Calculated properties

crystal; space group; case; experiment; functional; remark; work function Φ [eV]
Sc2Ni3Si; P63/mmc; (10-10) surface, 12.8 Å film; -; DFT (PBEsol); -; 3.67
tetragonal AlCuNb; I4mm; (1 1 0) facet, 8.1 Å film; -; HSE06 hybrid DFT; -; 4.31
orthorhombic AlPtSc; Pnma; (0 0 1) facet, 15.0 Å film; -; HSE06 hybrid DFT; -; 3.56
Sc3CuZn3Si2; P-62m; (10-10) surface, 16.6 Å film; -; r²SCAN+D3(BJ); -; 3.44
monoclinic InAuPd₄; C2/m; (0 1 0) facet, 3.9 Å film; -; MVS; -; 4.73
Sc2O; I41/amd; (101) surface, 11.9 Å film; -; vdW-DF-cx; -; 2.06
orthorhombic CdTe; Pmmn; (0 0 1) facet, 13.8 Å film; CdTe (F-43m): work function = 5.5 eV (p-type); DFT (PBEsol); -; 4.41
HfGeTe; -; (100) film, about 10 Å thick; -; DFT (PBEsol); -; 4.40
orthorhombic InMgCa₃; Cmcm; (0 0 1) facet, 10.9 Å film; -; HSE06 hybrid DFT; -; 3.06
cubic SnNiSc; F4̄3m; (1 1 0) facet, 4.3 Å film; -; r2SCAN meta-GGA; -; 3.81
hexagonal Rh₅W; P6̄2m; (101̄0) facet, 8.1 Å film; -; r2SCAN meta-GGA; -; 4.45
tetragonal Cu₄Au; I4/mmm; (1 1 0) facet, 5.8 Å film; -; HSE06 hybrid DFT; -; 4.69
PoGa2Se4; I4/m; (100) surface, 3.8 Å film; -; HSE06 hybrid DFT; -; 6.29
CuPd₂Sc; -; (100)-oriented film, about 10 Å thick ({110} on the underlying tetragonal axes), with Mn for the outermost Cu; -; r2SCAN meta-GGA; -; 4.03
Mn₂GeO₄; -; (010)-oriented film, about 14 Å thick; -; DFT (PBEsol); not the ground state; 4.01
orthorhombic InSc₂N; Cmcm; (0 0 1) facet, 4.5 Å film; -; HSE12; -; 3.07
rhombohedral AuCo₂Sc₄; R3̄m; (0001) facet, 21.3 Å film; -; DFT-LDA; -; 2.93
monoclinic Mo₂NbTa₂S₁₀; Cm; two-dimensional structure, 1 layer; -; vdW-DF; -; 6.06
tetragonal AlZnZr₂; I4/mmm; (1 0 0) facet, 4.3 Å film; -; DFT (PBEsol); -; 3.62
rhombohedral ZnCa; R3̄m; (112̄0) facet, 6.5 Å film; -; DFT (PBEsol); -; 3.26
orthorhombic BiZrHf; Pnma; (0 1 0) facet, 7.8 Å film; -; BLYP; -; 2.81
monoclinic W₄NbS₁₀; Cm; two-dimensional structure, 1 layer; -; r2SCAN meta-GGA; -; 5.89
RuNi; P3m1; (11-20) surface, 6.6 Å film; -; HSEsol; -; 4.59
ScHf3C2S2; P3m1; (11-20) surface, 8.4 Å film; -; DFT (PBEsol); -; 3.42